Computed values

According to rev-vdW-DF2, the dissociation of adsorbed NBN into adsorbed BN and N on Rh(211) (remark: the barrier may be too low, as DFT didn't follow the whole path) has a N-B distance in the transition state (breaking bond) of 2.14 Å, a magnitude of the transition state's imaginary frequency (rigid slab) of 81 cm-1, a net Bader charge on the adsorbate in the transition state of -0.94 e and a zero-point correction to the forward barrier of -0.03 eV.